Formula  Space group  Case  Method  EA [eV]
GeSiN$_{2}$O  Cc  (010)-oriented surface, 8.5 Å film  DFT (r2SCAN)  3.97